formula & symmetry & case & functional & remark & result \\
\hline
tellurobismuthite (bismuth telluride) & - & B_i, chemical potentials referenced to the elemental phases & HSE06 & a lower state may be missing; not checked against measurements & E_form (E_F at midgap) 2.20 eV; q minimizing the formation energy E_f(q) at E_F = E_g/2 above the VBM 3 e; defect formation energy of the +3 charge state for E_F at the valence band edge 0.95 eV; defect formation energy of the +1 charge state for E_F at the valence band edge 1.87 eV \\
amorphous SiO2 surface bearing 4.1 OH groups per nm² & - & reaction [C4H7O2]* + HfCl4 → Cl* + [C4H7O2]HfCl3 at a full inhibitor layer of butanoic acid (bound by nPrCOOH + OH* → C4H7O2* + H2O; 3.4 per nm²), cell footprint 1.45 nm², gas pressure set to 10 Pa & transition-state theory on ωB97M-V//r²SCAN+rVV10 & not checked against measurements; one patch of a glass that a learned potential made; the separated products may be too high; the slab has a lower form; with estimated vibrations & E_A (Arrhenius) for volatile product desorption at 250 °C 1.84 eV; log10 of the first-order rate constant for desorption of the gaseous product in s⁻¹ at 250 °C 2.3 \\
alpha-alumina & R-3c & C_Al-C_Al, most favourable atomic arrangement for each defect charge & HSE06 & the supercell may bias an open shell's anisotropy; not checked against measurements & formation energy change ΔE_form at the VBM for defect charge +4 and a -1.5% hydrostatic change in cell volume 187 meV; formation energy change ΔE_form at the VBM for defect charge +4 and a +1.5% hydrostatic change in cell volume -205 meV; strain-induced shift in formation energy under +2% in-plane biaxial strain on (001), q = +4, E_F = E_VBM 525 meV; E_form(ε = -1%) − E_form(ε = 0), uniaxial σ ∥ [100], q = +4, E_F = E_V, lowest-energy orientation 15 meV; E_form(ε = +1%) − E_form(ε = 0), uniaxial σ ∥ [100], q = +4, E_F = E_V, lowest-energy orientation 72 meV \\
Rh(111) surface, no adsorbates or surface termination groups & - & reaction CoCp(CO)2 → Co(C5H5)(CO)* + CO* (dissociative adsorption), in-plane supercell area 0.99 nm² & RPBE//r²SCAN+rVV10 & not checked against measurements; its electronic state is in doubt; r2SCAN+rVV10's magnetism here may be an artefact & E_ads before reaction (negative = bound) -1.04 eV; reaction energy with the separated reactants as the zero of energy, to the product -1.51 eV; ΔE_rxn from the separated reactants to the product, at the most favourable site found -1.58 eV \\
a-InGaZnO4 (low density, 5.53 g/cc) & - & Ga atom (bonded to 4 O; 3.11 Å from the defect) at an O vacancy holding two H (charge 0; as two H on metals; the missing O was bonded to 2 In and 2 Zn; nearest metals In at 2.0 Å, Zn at 2.2 Å, In at 2.3 Å, Zn at 2.5 Å and Zn at 3.5 Å) & r2SCAN & not checked against measurements; a learned potential made the glass; with the core hole its sign may differ & initial-state contribution to the Ga 1s binding energy shift from the average over Ga atoms in the defect-free film -0.05 eV; Ga 1s BE shift (initial state only, same atom, defective minus pristine) 0.15 eV \\
gas-phase release of a singly charged hydrogen cation from SiH2FCl⁺ to form SiHFCl & - & - & ωB97M-V//ωB97X-D3(BJ) & not checked against measurements & 0 K dissociation energy 5.91 eV \\
wurtzite AlN & P63mc & interstitial Zn, charge +2, no free-carrier scattering, 1e20 defects/cm³ & r²SCAN + T-matrix and Boltzmann transport & this method missed its lab check on dopants that give free carriers; the defect's scattering is probably a little low & in-plane (⊥ c) lattice thermal conductivity at room temperature 126 W/(m K); κ_L ∥ c at room temperature 112 W/(m K) \\
zinc-blende GaSb & F-43m & interstitial N & r²SCAN+rVV10 with HSE06 band edges & a further charge may be stable; a lower state may be missing & most positive stable charge state 0.00 e; lowest stable charge state q -1 e \\
bare (111) face of copper & - & H2O adsorbed on a full inhibitor layer of methanethiol (bound by MeSH → CH3S* + ½ H2; 6.1 per nm²), in-plane cell area 1.48 nm² & r²SCAN+rVV10 & - & shift in the slab cell's dipole moment caused by adsorption (positive end towards vacuum counted as positive) -0.17 e Å; work function change upon adsorption 0.20 eV; ΔZPE for adsorption 0.05 eV; adsorption entropy ΔS_ads at 250 °C and 1 bar, harmonic approximation -105 J/(mol K) \\
beta-silicon nitride & - & - & r2SCAN & - & maximum phonon frequency 34.2 THz; angle-averaged slow transverse acoustic (STA) wave speed 6.10 km s⁻¹; directionally averaged fast transverse sound velocity 6.98 km s⁻¹; directionally averaged longitudinal sound velocity 11.5 km s⁻¹ \\
amorphous In-Ga-Zn oxide (In:Ga:Zn = 1:3:6) & - & Ga atom (bonded to 4 O at 1.85 to 1.88 Å), defect-free, quenched sample 3 & HSE06 on r²SCAN geometries & such values missed their lab check; a learned potential made the glass & ⁷¹Ga quadrupole coupling constant (C_Q) 18.5 MHz \\
gas-phase dissociation MeSO3H → CH2SO2OH + H & - & parent molecule: methanesulfonic acid & B2GP-PLYP-D3(BJ)//ωB97X-D3(BJ) & not checked against measurements & bond cleavage energy at 0 K 4.37 eV \\